Simulation summary

compound  space group  system  method  result  lab value
ordered CuGa0.4Al0.6O2  R-3m  -  hybrid DFT (HSE06)  computed direct band gap 3.90 eV  -
BiCrO3  Pnma  -  r²SCAN+U  mass density 8.80 g/cm3; signed distance to the hull of all other phases (positive above) 20 meV/atom  BiCrO3 (perovskite, C2/c): density = 8.715 g/cm³ (from unit-cell volume)
In3O4  Fd-3m  (111) surface  DFT (r2SCAN)  ionization potential 4.9 eV  -
CaCoIn4  Pmma  -  DFT (r2SCAN)  volume per atom 22 Å^3/atom  -
Na6Pd3TeS5  Cm  -  rev-vdW-DF2  ΔHf -0.8 eV atom⁻¹  -
NH4Al6(C3H6ON5)F20·H2O  P1  -  r²SCAN+rVV10  ΔHf -2.3 eV atom⁻¹  -
ordered Mg0.5Cd0.5  P4/mmm  -  DFT (PBEsol)  mass density 5.49 g/cm3; signed distance to the hull of all other phases (positive above) 13 meV/atom; N(EF) 0.34 per eV per atom  -
TaNiB  Pnma  -  the RPA on the rivals' mixture (on r²SCAN's orbitals)  RPA energy relative to competing phases -33 meV/atom  -
Al2Ge7Se  I-4m2  -  hybrid DFT (HSE06)  computed energy band gap 0.4 eV  -
TaZn3  Pm-3m  spin-orbit: if heavy  Ziman's formula (on r²SCAN's electron-phonon coupling, with PBEsol's spin-orbit correction)  relative increase in electron-phonon resistivity with temperature at 300 K in r²SCAN (spin-orbit correction included, if any) 0.358 % per K  -
Tc3O8  P4/mmm  -  DFT (r2SCAN)  ΔHf -1.4 eV atom⁻¹  -
Ti2SnO6  Pbcn  (010) surface  DFT (r2SCAN)  specific surface energy 1.3 J/m²  -